Calculations on an O atom (bonded to 3 Al at 1.77 to 1.81 Å; 2.0 Å from the defect's centre; 3.0 Å into the amorphous Al2O3 from the interface) at an O vacancy (charge +2; 4.2 Å into the amorphous Al2O3 from the interface) in a stack of amorphous HfO2 on amorphous Al2O3 with r²SCAN ΔSCF on HSE06 geometries (remark: atoms' shifts narrowly missed their lab check; one small model of the interface; includes a wider rearrangement of the stack) yield a core-level O 1s binding-energy shift (relative to the same atom without the defect) of 1.42 eV. With RPBE ΔSCF on r²SCAN+rVV10 geometries, we obtain for an O atom (bonded to C and Ti; one of 2 alike) of intact adsorbed Ti(OiPr)4 on bare C54-TiSi2(001) (coverage 0.64 per nm²) (remark: not checked against measurements; the thin slab distorts; the surface is metastable, as it has a lower form) a core-level O 1s binding-energy shift (relative to O bonded to C and Ti in gaseous Ti(OiPr)4, after adding the adsorbate-free surface's work function) of -1.75 eV. With HSE06 ΔSCF, we obtain for an O atom (bonded to 2 Si at 1.58 to 1.69 Å with an angle of 123°; 2.4 Å from the defect's centre; 6.1 Å into the amorphous SiO2 from the interface) at an O vacancy (charge +2; 4.9 Å into the amorphous SiO2 from the interface) in a stack of m-HfO2(001) on a-SiO2 (remark: atoms' shifts narrowly missed their lab check; one small model of the interface) a core-level O 1s binding-energy shift (relative to the same atom without the defect) of 2.92 eV. Calculations on an O atom (bonded to 3 Si at 1.70 to 1.83 Å; 4.1 Å from the defect's centre; 2.0 Å into the amorphous SiO2 from the interface) at an O vacancy (charge +2; 3.1 Å into the amorphous SiO2 from the interface) in a stack of bilayer of a-Al2O3 on top of a-SiO2 with PBEsol ΔSCF on HSE06 geometries (remark: atoms' shifts narrowly missed their lab check; one small model of the interface; atoms move off their sites) yield a core-level O 1s binding-energy shift (relative to the same atom without the defect) of 2.40 eV, an initial-state part of the O 1s shift (relative to the same atom without the defect) of 2.64 eV and a final-state (screening) part of the O 1s shift (relative to the same atom without the defect) of -0.24 eV. Calculations on Ag on Hf's site in monoclinic HfO2 [P21/c] (charge +1, atom: O with 3 Hf at 2.06 to 2.12 Å, 2.8 Å from the defect) with HSE06 ΔSCF on r²SCAN geometries (remark: such values missed their lab check) yield a core-level O 1s binding-energy shift (relative to the same site in the perfect crystal) of -0.51 eV and a core-level O 1s binding-energy shift (relative to the mean over O's sites in the perfect crystal) of -0.25 eV. With r²SCAN ΔSCF, we obtain for an O atom (of a hydroxyl; neighbours Ga at 1.87 Å (which has 4 O), Ga at 1.94 Å (5 O); H at 0.990 Å; 0.99 Å from the defect) at interstitial H (charge +1; as a hydroxyl; nearest metals Zn at 2.3 Å, Ga at 2.4 Å, Zn at 2.5 Å, Ga at 2.6 Å and Zn at 3.1 Å) in In-Ga-Zn oxide (amorphous, 1:1:4 metal atomic ratio) (remark: a learned potential made the glass; includes a lasting rearrangement of the glass; without the cell's charged background, about 0.2 eV higher per unit of positive charge) a core-level O 1s binding-energy shift (relative to its element's mean in the defect-free film) of 1.66 eV. With PBEsol ΔSCF on HSE06 geometries, we obtain for an O atom (bonded to 4 Al at 1.88 to 2.17 Å; 2.4 Å from the defect's centre; 3.2 Å into the amorphous Al2O3 from the interface at the N face (000-1) of Al0.25Ga0.75N) at an O vacancy (charge 0; 1.7 Å into the amorphous Al2O3 from the interface at the N face (000-1) of Al0.25Ga0.75N) in a stack of Al0.25Ga0.75N(0001)–Al2O3 interface structure (remark: atoms' shifts narrowly missed their lab check; one small model of the interface; the glass has partly ordered; atoms move off their sites; a bond of the stack has broken) a core-level O 1s binding-energy shift (relative to the same atom without the defect) of 0.66 eV, an initial-state part of the O 1s shift (relative to the same atom without the defect) of 0.85 eV and a final-state (screening) part of the O 1s shift (relative to the same atom without the defect) of -0.19 eV. Calculations on an O atom (neighbours Ga at 1.82 Å (which has 4 O), Ga at 1.89 Å (4 O), In at 2.18 Å (6 O); 3.84 Å from the defect) at an O vacancy holding one H (charge +1; as H on metal; the missing O was bonded to 1 In and 2 Ga; nearest metals Ga at 1.6 Å, In at 2.2 Å, Ga at 2.8 Å, In at 3.4 Å and Ga at 3.6 Å) in a-InGaO (In:Ga = 1:1) with LAK ΔSCF on r²SCAN geometries (remark: not checked against measurements; a learned potential made the glass; includes a lasting rearrangement of the glass; without the cell's charged background, about 0.2 eV higher per unit of positive charge) yield a core-level O 1s binding-energy shift (relative to its element's mean in the defect-free film) of -0.16 eV. With r²SCAN ΔSCF, we obtain for a fluorine-for-oxygen substitution neighboring an oxygen vacancy (F_O–V_O) in α-quartz germanium dioxide [#152] (charge +1, atom: O with 3 Ge at 1.85 to 2.04 Å, 2.0 Å from the defect) (remark: such values missed their lab check) a core-level O 1s binding-energy shift (relative to the perfect crystal) of 1.78 eV, an initial-state part of the O 1s shift (relative to the perfect crystal) of 2.16 eV and a final-state (screening) part of the O 1s shift (relative to the perfect crystal) of -0.38 eV. With r²SCAN ΔSCF on HSE06 geometries, we obtain for an O atom (bonded to 3 Si at 1.69 to 1.78 Å; 4.2 Å from the defect's centre; 6.3 Å into the amorphous SiO2 from the other interface) at an O vacancy (charge +2; 3.0 Å into the amorphous SiO2 from the interface) in a stack of orthorhombic Hf0.5Zr0.5O2(100) on amorphous SiO2 (remark: atoms' shifts narrowly missed their lab check; one small model of the interface; the alloy is an ordered stand-in; includes this model's interface dipole) a core-level O 1s binding-energy shift (relative to the mean line inside the orthorhombic Hf0.5Zr0.5O2 without the defect) of 5.07 eV. Calculations on an aluminum-for-titanium substitution neighboring a fluorine-for-oxygen substitution (Al_Ti–F_O) in tetragonal strontium titanate (charge 0, on the O site with 2 Ti at 1.96 Å and 4 Sr at 2.76 Å, atom: O with 1 Al at 1.91 Å, 1 Ti at 1.92 Å and 4 Sr at 2.72 to 2.82 Å, 1.9 Å from the defect) with HSE06 ΔSCF on r²SCAN geometries (remark: such values missed their lab check) yield a core-level O 1s binding-energy shift (relative to the same site in the perfect crystal) of 0.02 eV and a core-level O 1s binding-energy shift (relative to the mean over O's sites in the perfect crystal) of 0.02 eV. Calculations on an O atom (neighbours Ga at 1.86 Å (which has 5 O), Ga at 1.98 Å (4 O), In at 2.07 Å (5 O); 2.44 Å from the defect) at interstitial H (charge -1; as H on metal; nearest metals Ga at 1.6 Å, Ga at 2.0 Å, Ga at 2.9 Å, Ga at 3.0 Å and In at 3.1 Å) in a-InGaO (In:Ga = 1:2) with r²SCAN ΔSCF (remark: not checked against measurements; a learned potential made the glass; usually not the lowest form at this charge; without the cell's charged background, about 0.2 eV higher per unit of positive charge) yield a core-level O 1s binding-energy shift (relative to its element's mean in the defect-free film) of -0.40 eV. With LAK ΔSCF on r²SCAN geometries, we obtain for an O atom (neighbours In at 2.06 Å (which has 5 O), In at 2.09 Å (5 O), In at 2.10 Å (6 O); 2.58 Å from the defect) at an O vacancy holding one H (charge -1; as H on metal; the missing O was bonded to 3 In; nearest metals In at 1.9 Å, In at 2.0 Å, In at 2.4 Å, In at 3.0 Å and Ga at 3.5 Å) in In-Ga-Zn oxide (amorphous, 3:2:1 metal atomic ratio) (remark: not checked against measurements; a learned potential made the glass; metals trap two of the electrons, and in HSE06 such forms are almost never as stable as charge +1; without the cell's charged background, about 0.2 eV higher per unit of positive charge) a core-level O 1s binding-energy shift (relative to its element's mean in the defect-free film) of -0.79 eV. Calculations on a silicon-for-yttrium substitution neighboring an oxygen vacancy (Si_Y–V_O) in cubic yttrium oxide [#206] (charge -3, on the Y site with 6 O at 2.25 to 2.33 Å, atom: O with 1 Si at 1.77 Å and 3 Y at 2.23 to 2.35 Å, 1.8 Å from the defect) with PBEsol ΔSCF on r²SCAN geometries (remark: such values missed their lab check) yield a core-level O 1s binding-energy shift (relative to the perfect crystal) of -0.18 eV. Calculations on an O atom (neighbours Ga at 1.89 Å (which has 4 O), Ga at 1.89 Å (4 O), In at 2.27 Å (5 O), In at 2.28 Å (6 O); 2.49 Å from the defect) at an O vacancy (charge +2; the missing O was bonded to 3 In and 1 Ga; nearest metals Ga at 2.3 Å, In at 2.6 Å, In at 2.6 Å, In at 2.6 Å and Zn at 2.7 Å) in In-Ga-Zn oxide (amorphous, 4:1:1 metal atomic ratio) with r²SCAN ΔSCF (remark: not checked against measurements; a learned potential made the glass; without the cell's charged background, about 0.2 eV higher per unit of positive charge) yield a core-level O 1s binding-energy shift (relative to its element's mean in the defect-free film) of 1.06 eV. Calculations on an O atom (bonded to 2 Si at 1.61 to 1.65 Å with an angle of 148°; 2.2 Å from the defect's centre; 1.1 Å into the amorphous SiO2 from the Si0.5Ge0.5/SiO2 interface at the channel's upper face) at an O vacancy (charge 0; 0.1 Å into the amorphous SiO2 from the Si0.5Ge0.5/SiO2 interface at the channel's upper face) in a stack of HfO2/SiO2/Si0.5Ge0.5(001) (channel strained to Si) with PBEsol ΔSCF on HSE06 geometries (remark: atoms' shifts narrowly missed their lab check; one small model of the interface; the alloy is an ordered stand-in) yield a core-level O 1s binding-energy shift (relative to the same atom without the defect) of -0.10 eV, an initial-state part of the O 1s shift (relative to the same atom without the defect) of 0.10 eV and a final-state (screening) part of the O 1s shift (relative to the same atom without the defect) of -0.20 eV. Calculations on an O atom (neighbours Zn at 1.94 Å (which has 4 O), Zn at 1.95 Å (4 O), In at 2.11 Å (5 O); 3.9 Å from the defect) at an O vacancy (charge 0; the missing O was bonded to 1 In and 3 Zn; nearest metals Zn at 1.6 Å, Zn at 2.1 Å, Zn at 2.3 Å, In at 2.6 Å and Zn at 3.3 Å) in a-InZnO (In:Zn = 1:5) with LAK ΔSCF on r²SCAN geometries (remark: not checked against measurements; a learned potential made the glass) yield a core-level O 1s binding-energy shift (relative to its element's mean in the defect-free film) of -0.65 eV. With HSE06 ΔSCF on r²SCAN geometries, we obtain for an O atom (neighbours Ga at 1.87 Å (which has 4 O), Zn at 2.13 Å (5 O), Ga at 2.19 Å (5 O), In at 2.26 Å (6 O); 2.6 Å from the defect) at an O vacancy (charge +2; the missing O was bonded to 1 In and 2 Ga; nearest metals In at 2.2 Å, Ga at 2.4 Å, Ga at 2.8 Å, Ga at 2.9 Å and Zn at 3.0 Å) in In-Ga-Zn oxide (amorphous, 1:3:2 metal atomic ratio) (remark: not checked against measurements; a learned potential made the glass; without the cell's charged background, about 0.2 eV higher per unit of positive charge) a core-level O 1s binding-energy shift (relative to its element's mean in the defect-free film) of 0.21 eV. With r²SCAN ΔSCF, we obtain for an added O atom (bonded to 6 Ti at 2.22 to 2.25 Å; 3.5 Å into the electrode from the electrode's outer plane that the polarization points towards) at O on N's site (3.5 Å into the electrode from the electrode's outer plane that the polarization points towards) in a stack of orthorhombic Hf0.5Zr0.5O2 slab between the (111) surfaces of two TiN electrodes, with a further 5.6 O atoms per square nanometre (remark: atoms' shifts narrowly missed their lab check; one small model of the interface; the oxide has a head-to-head domain wall; the shift's zero is unsure by a few tenths of an eV; includes this model's interface dipole) a core-level O 1s binding-energy shift (relative to the mean line 3 to 5.5 Å from the metal in the orthorhombic Hf0.5Zr0.5O2 without the defect) of -0.52 eV. With r²SCAN ΔSCF on HSE06 geometries, we obtain for an added O atom (bonded to 3 Ga at 1.88 to 1.89 Å; 1.1 Å into the GaN from the interface at the N face (000-1) of GaN) at an N dangling bond (backed by three Ga) with O in place of the N (charge 0; 1.1 Å into the GaN from the interface at the N face (000-1) of GaN) in a stack of SiO2/GaN structure with polar interfaces (remark: atoms' shifts narrowly missed their lab check; one small model of the interface; includes this model's interface dipole) a core-level O 1s binding-energy shift (relative to the mean line inside the amorphous SiO2 without the defect) of -0.58 eV. With r²SCAN ΔSCF on r²SCAN+rVV10 geometries, we obtain for an O atom (in O3; bonded to O, and to Si of the surface) of reacted O3 (turned into ClO3 (with Cl from the slab, on Si)) on chlorine-terminated (101) surface of α-cristobalite SiO2 with 4.9 Cl atoms/nm² (0.61 nm⁻² coverage) (remark: not checked against measurements; other products may be lower; less sure, as electrons probably drifted into a level that the hole pulls down) a core-level O 1s binding-energy shift (relative to O bonded to O in gaseous O3) of -3.38 eV and a final-state (screening) part of the O 1s shift (relative to O bonded to O in gaseous O3) of -2.35 eV. With LAK ΔSCF on r²SCAN geometries, we obtain for an O atom (neighbours Ga at 1.86 Å (which has 4 O), Ga at 1.87 Å (4 O), In at 2.17 Å (6 O)) in amorphous In-Ga oxide (In:Ga = 1:5) (defect-free, quenched sample 8) (remark: not checked against measurements; a learned potential made the glass) a core-level O 1s binding-energy shift (relative to its element's mean in the defect-free film) of -0.35 eV. With r²SCAN ΔSCF on HSE06 geometries, we obtain for an O atom (bonded to 2 Hf at 2.08 to 2.10 Å and 1 In at 2.13 Å; 1.9 Å from the defect's centre; 0.9 Å into the amorphous HfO2 from the interface) at an O vacancy (charge +2; 0.7 Å into the amorphous In3GaZn2O8 from the interface) in a stack of bilayer of a-HfO2 on top of a-In3GaZn2O8 (remark: atoms' shifts narrowly missed their lab check; one small model of the interface) a core-level O 1s binding-energy shift (relative to the same atom without the defect) of 0.71 eV. Calculations on an O atom (neighbours Ga at 1.88 Å (which has 4 O), In at 2.05 Å (5 O), In at 2.36 Å (7 O), In at 2.44 Å (6 O); 2.31 Å from the defect) at an O vacancy (charge +2; the missing O was bonded to 3 In and 1 Ga; nearest metals In at 2.4 Å, In at 2.4 Å, In at 2.5 Å, Ga at 2.6 Å and Ga at 2.6 Å) in In-Ga-Zn oxide (amorphous, 2:3:1 metal atomic ratio) with HSE06 ΔSCF on r²SCAN geometries (remark: not checked against measurements; a learned potential made the glass; includes a lasting rearrangement of the glass; without the cell's charged background, about 0.2 eV higher per unit of positive charge) yield a core-level O 1s binding-energy shift (relative to its element's mean in the defect-free film) of 0.26 eV.